First-principles data

CoI adsorbed on the Co/Si termination of CoSi(100); rev-vdW-DF2; shortest bond from adsorbate Co to surface Si 2.18 Å; shortest bond from adsorbate Co to surface Co 2.48 Å; shortest bond from adsorbate I to surface Co 2.60 Å; Co-I bond length within the adsorbate 2.52 Å
Co(iPr-amd) adsorbed on Co/Si-terminated CoSi2(110), iPr-amd: N,N'-diisopropylacetamidinate; rev-vdW-DF2; shortest bond from adsorbate Co to surface Si 2.38 Å; shortest bond from adsorbate Co to surface Co 2.67 Å; shortest bond from adsorbate N to surface Si 1.84 Å; longest C-C bond length within the adsorbate 1.53 Å; Co-N bond length within the adsorbate 1.99 Å; longest C-N bond length within the adsorbate 1.49 Å